| Formula | Symmetry | System | Functional | Remark | Result |
|---|---|---|---|---|---|
| MoCl$_2$* → MoCl* + Cl* on Mo(110) precovered with 7.1 N/nm² | - | slab cell with a surface area of 1.12 nm² | r2SCAN+rVV10//rev-vdW-DF2 | the same calculation in rev-vdW-DF2 missed its lab check on clean surfaces' barriers; the saddle has no imaginary mode on a rigid slab; the layer rearranges into a higher form than its reference, and a lower one may exist | energy of the transition state less that on the clean surface, both relative to the gas 0.44 eV |
| amorphous InGaZnO$_4$ | - | Ga atom (neighbours O at 1.81, 1.84 and 1.96 Å; nearest metal Ga at 2.98 Å; 1.98 Å from the defect) with the most spin in its sphere at an O vacancy (charge +1; the missing O was bonded to 1 In, 2 Ga and 1 Zn; nearest metals Ga at 2.0 Å, In at 2.4 Å, Ga at 2.5 Å, Ga at 2.8 Å and Zn at 2.9 Å) | HSE06 on r2SCAN geometries | not checked against measurements; a learned potential made the glass; it may ionize in a larger cell; this method's Ga and In couplings were 30 to 70% too small in two measured radicals; the isotropic part lacks core polarization; this form is never the stable one in HSE06 | isotropic ⁶⁹Ga hyperfine coupling 2379 MHz; principal ⁶⁹Ga hyperfine value (smallest in size) 2312 MHz; principal ⁶⁹Ga hyperfine value (middle in size) 2314 MHz; principal ⁶⁹Ga hyperfine value (largest in size) 2512 MHz |
| attack of H$_2$SO$_4$(aq) that breaks the Si–N bond of SiF$_3$-N(SiH$_3$)$_2$ (a cluster representing silicon nitride) | - | associative mechanism, 3 additional explicit waters, preformed etchant complex at 1 mol/L | ωB97M-V/SMD//B3LYP-D4 | this method missed its lab check; ωB97M-V's Si-N barriers are far below those from measured etch rates | Gibbs energy barrier at 25 °C (largest rise from the reactants or any minimum reached first) 51.4 kJ/mol; log10 of the Eyring rate per bond in s⁻¹ (25 °C, 1 mol/L of preassociated etchant) 3.8 |
| GaN with 8.33% cation-site Y doping in the layered-hexagonal (h-BN-type) phase, layers held planar | - | epitaxial constraint: wurtzite-phase (0001), biaxial strain 0%, single quasirandom configuration, Ga$_{44}$Y$_4$N$_{48}$ | r2SCAN meta-GGA | the same calculation in HSE06 missed its lab check | calculated band gap (counting any defect levels) 2.2 eV |
| hydroxylated m-ZrO$_2$($\bar{1}$11) with 4.5 × 10¹⁴ bridging OH/cm² | - | (cyclopentadienyl)trimethoxohafnium adsorbed, in-plane cell area 1.33 nm² | optB88-vdW//r2SCAN+rVV10 | not checked against measurements; includes a rearrangement of the surface | molecular adsorption energy (negative if bound) -3.30 eV |
| O$_3$ on clean α-Al$_2$O$_3$(0001) | - | adsorbed as the whole molecule, 0.73 per square nanometre | r2SCAN+rVV10 | - | adsorption energy (negative if bound) -1.19 eV |
| amorphous Ga$_2$O$_3$ | - | O atom (bonded to 3 Ga; 3.23 Å from the defect) at interstitial H (charge +1; as a hydroxyl; nearest metals Ga at 2.2 Å, Ga at 2.3 Å, Ga at 2.6 Å, Ga at 2.9 Å and Ga at 2.9 Å) | r2SCAN meta-GGA | not checked against measurements; a learned potential made the glass; includes a lasting rearrangement of the glass; without the cell's charged background, about 0.2 eV higher per unit of positive charge; with the core hole its sign may differ | initial-state O 1s binding-energy shift (relative to its element's mean in the defect-free film) 0.32 eV; initial-state O 1s binding-energy shift (relative to the same atom without the defect) -0.34 eV |
| (0001) face of beta-Si$_3$N$_4$ with a mixed termination of 6.0 Cl and 6.0 NH per square nanometre | - | butanethiol adsorbed, in-plane cell area 1.50 nm² | transition-state theory on optB88-vdW//r2SCAN+rVV10 | not checked against measurements | log10 of the rate constant of molecular desorption in s⁻¹ (150 °C) 11.9; log10 of the rate constant of molecular desorption in s⁻¹ (250 °C) 12.8 |
| hydroxylated (101) face of α-cristobalite (SiO$_2$) bearing 4.9 Q³ silanols per nm² | - | etch step (*O)SiF3 + H2O(g) → *OH + SiF3(OH)(g) (H2O breaking the last Si-O back bond), A$_{cell}$ = 1.63 nm² | r2SCAN+rVV10 | - | highest occupied level of the slab (before the step, relative to vacuum) -8.28 eV; lowest unoccupied level of the slab (before the step, relative to vacuum) -1.60 eV; change in the cell's outward dipole (at the transition state, from the surface before the step) -0.33 e Å |
| gaseous SiH3(SH) | - | name: (sulfanyl)silane | PBE0-D3(BJ)//ωB97X-D3(BJ) | not checked against measurements; the ion is at best metastable | adiabatic electron affinity -0.40 eV; anion vertical detachment energy 1.22 eV |
| aqueous equilibrium [SiO(OH)3]⁻ + C2H5NO2 ⇌ [Si(C2H4NO2)(OH)4]⁻ | - | ligand, in any protonation state: glycinate | DLPNO-CCSD(T)/CBS//B3LYP-D4 plus ωB97M-V/SMD solvation with no outer waters | not checked against measurements, and ωB97M-V/SMD's mean absolute error on binding constants is 8.1 log units | log10 of the equilibrium constant at 25 °C -1.3 |
| adsorbate-free Rh(111) | - | surface Rh atom (bonded to 9 Rh, and to Cl and Al of the adsorbate; 0.1 Å above the adsorbate-free surface's top heavy atom) beside intact adsorbed AlMe2Cl, adsorbed at an areal density of 1.01/nm² | RPBE ΔSCF on r2SCAN+rVV10 geometries | its lab check passed, but had no case like this; partly dissociated, with a bond stretched by over 18%; at best metastable, as a reacted form is lower | core-level Rh 3d5/2 binding energy (from the Fermi level, calibrated to one measured line) 306.99 eV; core-level Rh 3d5/2 binding-energy shift (relative to the substrate's own line) -0.23 eV |
| gas-phase dissociative electron attachment e⁻ + InMe(OMe)2 → InMe(OMe)⁻ + OCH3 | - | - | r2SCAN-D4//ωB97X-D3(BJ) | not checked against measurements | thermochemical threshold energy at 0 K 1.18 eV |
| zinc-blende InSb | - | $\mathrm{Al_{In}}$ | DD-RSH-CAM | this method missed its lab check | only stable charge 0.00 e |
| polar orthorhombic (Pca2_1) Hf$_{0.5}$Zr$_{0.5}$O$_2$, Al on 12.5% of cation sites, Ce on 6.25% of cation sites, compensating O vacancies on 3.12% of O sites | - | unstressed, disorder represented by a single Hf$_{13}$Zr$_{13}$Al$_4$Ce$_2$O$_{62}$ quasirandom cell | r2SCAN meta-GGA | the polar phase is strongly distorted | mean static permittivity (at fixed strain) 28.3; static permittivity along the long axis a (at fixed strain) 22.6; static permittivity along b (at fixed strain) 26.9; static permittivity along the polar axis c (at fixed strain) 35.3 |
| bare WC(0001), ending in W | - | reaction MoCl5 → MoCl4* + Cl*, 0.88 nm² supercell, gas pressure 10 Pa | transition-state theory on optB88-vdW//r2SCAN+rVV10 | r2SCAN+rVV10 missed its lab check on sticking probabilities; a lower, reacted state exists; an upper limit; no saddle was found | log10 of the reaction probability per collision (250 °C) 0.0 |
| 4H-SiC | - | $\mathrm{Fe_{i}}$, 4H polytype, charge -1, spin 1/2, about C1 symmetry, nucleus: C with 4 Si at 1.79 to 1.98 Å and 1 Fe at 2.00 Å, 2.0 Å from the atom with the most spin | r2SCAN on HSE06 geometries | in a test radical the isotropic part was over 25% off the all-electron value | isotropic ¹³C hyperfine coupling a -2.50 MHz; axial ¹³C hyperfine coupling b (A∥ = a + 2b) 3.08 MHz |
| Si(100)-(2×1), with one H on each dimer atom | - | reaction Si-H* + Si3H8 → Si-SiH(SiH3)2* + H2, 1.18 nm² cell | r2SCAN+rVV10 | - | H-H distance at the transition state (a bond that the reaction forms) 0.79 Å; Si-Si distance at the transition state (a bond that the reaction forms) 3.78 Å; Si-H distance at the transition state (a bond that the reaction breaks, shorter of two) 2.23 Å; Si-H distance at the transition state (a bond that the reaction breaks, longer of two) 2.47 Å; lower bound on the transition state's imaginary frequency 257 cm-1 |
| substitutional N at the O site in a-InGaZnO with In:Ga:Zn = 3:1:1 | - | in place of an O atom that was bonded to four In atoms at 2.12, 2.24, 2.34 and 2.37 Å | DD-PBE0 | a learned potential made the glass; not checked against measurements, and a related check on crystals missed; a single hole may be bound too weakly; one site in one model; includes a lasting rearrangement of the glass | effective correlation energy U -0.76 eV |
| Cu | Fm$\bar{3}$m | W_Cu-C_i pair, 108-site supercell, pair separation 4.09 Å, 1 common host neighbor, C coordinated by 6 Cu | r2SCAN meta-GGA | - | shortest C-Cu distance 1.88 Å |
| Hf adatom on a free-standing 1T-PtS$_2$ monolayer containing a single top-layer S vacancy | - | - | RPBE on r2SCAN+rVV10 geometries | the same calculation in r2SCAN+rVV10 missed its lab check | energy relative to the free atom (at the transition state for passing through) -3.73 eV; energy relative to an adatom on the pristine sheet (at the transition state for passing through) 0.95 eV |
| cleavage of surface-bound SiCl into adsorbed Cl and Si atoms on the Co/Si-terminated (100) facet of CoSi | - | - | RPBE//rev-vdW-DF2 | not checked against measurements | reaction energy (each species adsorbed separately) -0.03 eV |
| 2H-WS$_2$ | P6$_3$/mmc | $\mathrm{H_{i}}$, 2H polytype, at the measured lattice, charge -1, atom: S with 3 W at 2.37 to 2.40 Å, 4.4 Å from the defect | r2SCAN meta-GGA | - | Bader charge of S (ground state) -0.71 e; change in the Bader charge of S (from the perfect crystal) -0.03 e |
| loss of H⁺ from the neutral complex [WF$_5$(OH)] to give [WOF$_5$]⁻ in water | - | - | r2SCAN-D4/SMD//B3LYP-D4 with no outer waters and a literature proton hydration energy | the same calculation in ωB97M-V/SMD missed its lab check; the method's mean absolute error on like measurements is 4.0 log units | pKa at 25 °C -15.3 |
| Ni(CO)$_3$ on Ni-terminated δ-Ni$_2$Si(100), axes b < a < c | - | - | rev-vdW-DF2 | - | shortest bond from adsorbate Ni to surface Si 2.27 Å; shortest bond from adsorbate Ni to surface Ni 2.45 Å; shortest bond from adsorbate C to surface Ni 1.80 Å; longest Ni-C bond length within the adsorbate 2.11 Å; longest C-O bond length within the adsorbate 1.17 Å |
| reaction Ta(N(CH3)2)2* + H* → Ta(N(CH3)2)* + HN(CH3)2* on N-terminated ε-TaN(10-11) | - | - | rev-vdW-DF2 | the saddle is only one stage's, and another may be higher; DFT didn't follow the whole path | Ta-N distance in the transition state (breaking bond) 2.35 Å; N-H distance in the transition state (forming bond) 1.29 Å; magnitude of the transition state's imaginary frequency (rigid slab) 993 cm-1; net Bader charge on the adsorbate in the transition state -0.13 e; zero-point correction to the forward barrier -0.04 eV |
| bare Al(111) | - | reaction RuO4 → RuO3* + O* (dissociative adsorption), 1.10 nm² cell | r2SCAN+rVV10 | other bonds change too; the saddle covers only a later part of the step | Ru-O distance at the transition state (a bond that the reaction breaks) 2.42 Å; lower bound on the transition state's imaginary frequency 111 cm-1 |
| monoclinic HfO$_2$ | - | $\mathrm{N_{i}}$-$\mathrm{F_{O}}$ associate, charge +1, spin 1/2, on the O site with 3 Hf at a mean 2.08 Å, about C1 symmetry, nucleus: F with 3 Hf at 2.15 to 2.26 Å and 1 O at 2.45 Å, part of the defect, 2.54 Å from the atom with the most spin | PBEsol on HSE06 geometries | this charge is never the stable one | net spin on the atom (in its Voronoi cell) 0.003 electrons |
| polar orthorhombic (Pca21) ZrO$_2$ with Sc on 6.25% of the cation sites and F on 3.12% of the anion sites | - | no applied stress, one quasirandom Zr$_{30}$Sc$_2$O$_{62}$F$_2$ supercell, single-domain homogeneous reversal by way of the T phase (P4_2/nmc) | r2SCAN+rVV10 | - | volume per cation site (at the transition state) 33.90 Å³; calculated band gap (at the transition state) 4.7 eV |
| wurtzite ZnO | P6$_3$mc | $\mathrm{V_{O}}$-$\mathrm{N_{O}}$ associate, charge +2, spin 1/2, about Cs symmetry, nucleus: Zn with 1 N at 1.94 Å and 3 O at 1.98 Å, 1.94 Å from the atom with the most spin | r2SCAN on HSE06 geometries | - | quadrupole coupling eQVzz/h of ⁶⁷Zn -13.5 MHz; net spin on the atom (in its Voronoi cell) 0.016 electrons |
| substitutional F at the O site in a-InGaZnO with In:Ga:Zn = 1:3:2 | - | in place of an O atom that was bonded to Ga at 1.82 and 1.88 Å and Zn at 1.94 Å, Fermi level at the bottom of the conduction band, with 1/2 F$_2$ and 1/2 O$_2$ as references | DD-PBE0 | a learned potential made the glass; not checked against measurements; one site in one model | formation energy (charge +1) 0.16 eV |
| clean ruthenium (0001) surface | - | reaction Ru(PhEt)(Et-chd) → Ru(PhEt)* + Et-chd* (Ru(PhEt)(Et-chd) = (1-ethyl-1,4-cyclohexadiene)(ethylbenzene)ruthenium) at a full inhibitor layer of acetylacetone (enol) (bound by Hacac → C5H7O2* + ½ H2; 2.5 per nm²), in-plane cell area 1.57 nm² | optB88-vdW//r2SCAN+rVV10 | not checked against measurements; from a constrained structure, not a true saddle; the inhibitors move aside, over an unknown barrier | transition-state energy (relative to the separated reactants) 2.91 eV; activation barrier (from the adsorbed state) 4.15 eV; shift of the transition-state energy by the inhibitor (inhibited less uninhibited surface, each at its best site) 4.73 eV |